formula & system & functional & remark & result \\
\hline
the reaction BCl3* → BCl2* + Cl* on Ru(0001) & - & r2SCAN+rVV10//rev-vdW-DF2 & not checked against measurements & energy change of the surface reaction, each species adsorbed on its own -1.03 eV \\
reaction Ti(CH3CH(CH2)CH3)Cl3* + H* → TiCl3* + CH3CH(CH3)CH3* on Al-terminated γ-TiAl(110) & - & optB88-vdW//rev-vdW-DF2 & this method puts whole depositions too far uphill & energy change of the surface reaction, each species adsorbed on its own 0.11 eV \\
*CH₂C + *O → *CHC + *OH on Mo(321) & - & r2SCAN+rVV10//rev-vdW-DF2 & not checked against measurements & energy change of the surface reaction, each species adsorbed on its own 0.05 eV \\
clean TiN(100) & reaction Ru(tmm)(CO)3 → Ru(tmm)(CO)2* + CO* (Ru(tmm)(CO)3 = tricarbonyl(trimethylenemethane)ruthenium) at a full inhibitor layer of trichloro(propyl)silane (bound by Si(nPr)Cl3 → SiC3H7Cl2* + Cl*; 1.7 per nm²), less one molecule per cell,, A = 1.78 nm² per cell & optB88-vdW//r2SCAN+rVV10 & not checked against measurements; its electronic state is in doubt & adsorbed-product state energy with respect to the isolated reactants -0.90 eV \\
(2×1)-reconstructed Si(100) carrying one Cl on every dimer atom & etch step (*Ge)SiCl3 → *GeCl + SiCl2(g) (SiCl2 leaving; once the site has reacted with 2 Cl2; Ge in place of three of the site's Si neighbours), surface area of 1.18 nm² per cell & rev-vdW-DF2//r2SCAN+rVV10 & r2SCAN+rVV10 missed its lab check on desorption; includes the strain of a crowded layer & ΔEr for forming the separated products 1.02 eV \\
amorphous Al₂O₃ film surface with an areal OH density of 7.2/nm² & reaction O-[C3H9Si]* + GaMe3 → O-GaMe2* + [C3H9Si]Me (GaMe3 = trimethylgallium) at a full inhibitor layer of (dimethylamino)trimethylsilane (bound by SiMe3(NMe2) + H* → SiC3H9* + C2H7N; 2.7 per nm²), less one molecule per cell,, A = 1.11 nm² per cell & rev-vdW-DF2//r2SCAN+rVV10 & not checked against measurements; one patch of a glass that a learned potential made; the slab has a lower form & adsorbed-product state energy with respect to the isolated reactants 0.08 eV; E(separated products) − E(separated reactants) 0.54 eV \\
β-Si₃N₄(0001) with 6.0 OH/nm² and 6.0 NH/nm² & reaction O-H* + MoO2(acac)2 → O-MoO(OH)(acac)2* (MoO2(acac)2 = bis(acetylacetonato)dioxomolybdenum), A = 1.50 nm² per cell & ωB97M-V//r2SCAN+rVV10 & not checked against measurements; the slab has a lower form & adsorbed-product state energy with respect to the isolated reactants -0.58 eV \\
breakdown of CCHCHC(C)CHC already adsorbed on iridium (111) into CCHCHCCHC* and adsorbed C & - & r2SCAN+rVV10//rev-vdW-DF2 & not checked against measurements & energy change of the surface reaction, each species adsorbed on its own -0.01 eV \\
α-cristobalite SiO₂(101) with 4.9 Q3 silanols (single Si-OH) per nm² & reaction O-SiH(NMe2)2* + H2O → O-SiH(NMe2)(OH)* + HNMe2 (co-reactant's ligand exchange; following O-H* + SiH(NMe2)3 → O-SiH(NMe2)2* + HNMe2; the grafted Si is bonded to one O of the surface), A = 1.63 nm² per surface cell & rev-vdW-DF2//r2SCAN+rVV10 & not checked against measurements; other bonds change too & E(separated products) − E(separated reactants) -0.35 eV \\
BPSG with an atomic ratio B:P:Si = 3:2:14 (modeled as Si₂₈B₆P₄O₇₅) & reaction Si-O + HF → Si-F + H-O of one molecule with one Si-O bond, average of 3 typical bonds & rev-vdW-DF2 on r2SCAN+rVV10 geometries & the same calculation in r2SCAN+rVV10 missed its lab check on reaction energies; the glass is a bond-switching model & ΔEr with respect to the isolated gas molecule and the empty glass host (exothermic if < 0) 0.04 eV \\
amorphous HfO2 with 6.7 OH per nm² & reaction [C4H10O3P]H* + HfCp(NMe2)3 → [C4H10O3P]Hf(C5H5)(NMe2)2* + HNMe2 (HfCp(NMe2)3 = (cyclopentadienyl)tris(dimethylamido)hafnium) at a full inhibitor layer of butylphosphonic acid (bound by BuPO3H2 + OH* → PC4H10O3* + H2O; 3.3 per nm²), 1.19 nm² cell & optB88-vdW//r2SCAN+rVV10 & not checked against measurements; one patch of a glass that a learned potential made & adsorbed-product state energy with respect to the isolated reactants -0.94 eV; E(separated products) − E(separated reactants) -0.84 eV \\
reaction Sc(acac)* → Sc(CH3C(O)CHC(CH2)O)* + H* on Al/Sc-terminated Al3Sc(111) & acac: acetylacetonate & optB88-vdW//rev-vdW-DF2 & this method puts whole depositions too far uphill & energy change of the surface reaction, each species adsorbed on its own -0.05 eV \\
amorphous TiO₂ film surface with an areal OH density of 4.1/nm² & reaction [C4H9S]* + MoO2Cl2 → Cl* + [C4H9S]MoO2Cl at a full inhibitor layer of butanethiol (bound by BuSH + OH* → C4H9S* + H2O; 2.7 per nm²), A = 1.46 nm² per cell & ωB97M-V//r2SCAN+rVV10 & not checked against measurements; one patch of a glass that a learned potential made & E(separated products) − E(separated reactants) 0.24 eV \\
Cl/Si₀.₅Ge₀.₅(100)-(2×1) (two Cl per dimer, one on each atom) & reaction BCl3 → BCl2* + Cl* (with further changes of bonds, opening one of the surface's Si-Ge bonds), A = 1.22 nm² per cell & optB88-vdW//r2SCAN+rVV10 & not checked against measurements; one random arrangement of the alloy; other bonds change too & adsorbed-product state energy with respect to the isolated reactants 0.70 eV \\
SiHCl* dissociation to SiCl* and H* on Mo/Si-terminated t-MoSi₂(110) & - & optB88-vdW//rev-vdW-DF2 & not checked against measurements & energy change of the surface reaction, each species adsorbed on its own 0.05 eV \\
dissociation step *CH₃C(CH)NCCHN → *CH₃C(CH)NC + *HCN on the (100) facet of CoSi terminated by both Co and Si & - & optB88-vdW//rev-vdW-DF2 & not checked against measurements & energy change of the surface reaction, each species adsorbed on its own 0.19 eV \\
fluorinated monoclinic ZrO2(-111), with 18.0 F per nm² & ligand transfer F* + SiHCl(CH3)2 → Cl* + SiHF(CH3)2, which hands Cl to a top Zr atom (originally bonded to 5 F and 3 O), 1.33 nm² cell & rev-vdW-DF2//r2SCAN+rVV10 & not checked against measurements; the ligand ends on another atom; the starting site has a lower form; the surface is metastable, as it has a lower form & energy of reaction between the separated reactants and the separated products 0.04 eV \\
surface reaction CHCHC_ads → CCHC_ads + H_ads on Rh(111) with 4.0 × 10¹⁴ cm⁻² of preadsorbed C & in-plane cell area 1.01 nm² & r2SCAN+rVV10//rev-vdW-DF2 & not checked against measurements; the layer rearranges into a higher form than its reference, and a lower one may exist; the slab's lower magnetic state isn't used & energy change of the surface reaction, each species adsorbed on its own 0.26 eV \\
HCOO(ads) → HCO(ads) + O(ads) on the W(110) surface & - & r2SCAN+rVV10//rev-vdW-DF2 & not checked against measurements & energy change of the surface reaction, each species adsorbed on its own -1.82 eV \\
reaction CH₃N(CH)CCHN(CH₂)CH₂(a) → CH₃N(C)CCHN(CH₂)CH₂(a) + H(a) on δ-Ni₂Si(100), Ni termination, b < a < c axis convention & - & rev-vdW-DF2 & not checked against measurements & energy change of the surface reaction, each species adsorbed on its own 0.49 eV \\
OSiO* → SiO* + O* on the Al-terminated Al₃Ti(110) surface & - & rev-vdW-DF2 & not checked against measurements; the surface itself rearranges & energy change of the surface reaction, each species adsorbed on its own -0.08 eV \\
loss of hydrogen to the surface, cyclo[CH₂CH₂CH₂CH₂CH]* → cyclo[CH₂CH₂CH₂CHCH]* + H*, on Ru/Si-terminated CsCl-type RuSi(110) & - & RPBE//rev-vdW-DF2 & not checked against measurements & energy change of the surface reaction, each species adsorbed on its own 0.09 eV \\
I transfer from adsorbed SiFI to the Si/Ti-terminated C54-TiSi₂(131) surface (unit cell with a < b < c) to give SiF* and I* & - & optB88-vdW//rev-vdW-DF2 & not checked against measurements & energy change of the surface reaction, each species adsorbed on its own -0.29 eV \\
Al(CH₂CHCH₂)Cl(a) → Al(CH₂CHCH₂)(a) + Cl(a) on NiAl(110)-Al/Ni & - & RPBE//rev-vdW-DF2 & this method puts whole depositions too far uphill & energy change of the surface reaction, each species adsorbed on its own 0.56 eV \\
reaction SiH2I2* → SiH2I* + I* on Si-terminated ZrSi2(021) (axes c < a < b) & - & rev-vdW-DF2 & not checked against measurements & energy change of the surface reaction, each species adsorbed on its own -1.80 eV \\
reaction between surface-bound ZnI and H that leaves Zn and HI adsorbed on the (111) plane of copper & - & rev-vdW-DF2 & this method puts whole depositions too far uphill & energy change of the surface reaction, each species adsorbed on its own 1.41 eV \\
Al(C₂H₅)₂* + TaF₅* -> Al(C₂H₅)₂F* + TaF₄* on Al-terminated Al₃Ta (110) & - & optB88-vdW//rev-vdW-DF2 & this method puts whole depositions too far uphill & energy change of the surface reaction, each species adsorbed on its own -0.75 eV \\
CF₃CHCHC(CF₃)O* → CF₃CCHC(CF₃)O* + H* on the Al-terminated θ-CuAl₂(001) surface & - & r2SCAN+rVV10//rev-vdW-DF2 & not checked against measurements; the surface itself rearranges & energy change of the surface reaction, each species adsorbed on its own 0.77 eV \\
non-crystalline SrTiO₃ & reaction Ti-O + H2O → Ti-OH + H-O of one molecule with one Ti-O bond, for cleavage of one typical 1.78 Å bond between the Ti under attack (bound to 4 O) and the departing O (bound to 1 Ti and 3 Sr, at 99°, 108° and 133° to that bond) & r2SCAN+rVV10 & this method missed its lab check on reaction energies; a learned potential made the glass; other bonds change too; the search is unsure in glasses with a metal; the attacked bond doesn't fully break & ΔEr with respect to the isolated gas molecule and the empty glass host (exothermic if < 0) -0.17 eV \\
*CH₃NC(CH₃)NCH + *O → *CH₃NC(CH₃)NC + *OH on Ni(111) & - & r2SCAN+rVV10//rev-vdW-DF2 & not checked against measurements & energy change of the surface reaction, each species adsorbed on its own -0.19 eV \\
bare bixbyite In2O3(111) & ligand transfer O* + BBr3 → O-BBr2* + Br*, which hands Br to a top In atom (originally bonded to 5 O), 1.78 nm² cell & rev-vdW-DF2//r2SCAN+rVV10 & not checked against measurements; the ligand ends on another atom & reaction energy relative to the separated reactants -1.60 eV; E_rxn at the lowest-energy site found, separated reactants → product -3.04 eV \\
CH₂C(NH)NH₂(a) → CH₂C(N)NH₂(a) + H(a) on NiSi(111)-Ni/Si & - & RPBE//rev-vdW-DF2 & not checked against measurements & energy change of the surface reaction, each species adsorbed on its own -0.39 eV \\